Calculated properties

According to r2SCAN+rVV10, Nb4Tl4O13 (space group F-43m, cubic) has a density of 7.81 g/cm³, an energy above competing phases of 44 meV/atom, a cohesive energy of 5.75 eV/atom and a states at Fermi level of 0.04 per eV per atom.
According to r2SCAN meta-GGA, Sb in dilute solid solution in Nb5Si3 (space group I4/mcm, tetragonal) has a heat of solution of Sb of -0.88 eV, a heat of solution of Sb at saturation of 0.14 eV and a change of volume by one atom of Sb of 8.1 Å³.
According to r2SCAN meta-GGA, a (11-21)-oriented Ru3LaB2 surface (space group P6/mmm, hexagonal) has a work function of 3.4 eV.
According to r2SCAN meta-GGA, AlFe2Dy (space group P-3m1, trigonal) has a mean energy of a set of vacancies of 1.65 eV.
According to the study of adsorption in HSE06 (starting from r2SCAN's structures), a (111)-oriented C54-TiSi2 surface has an adsorption energy of O by HSE06 of -0.713 eV.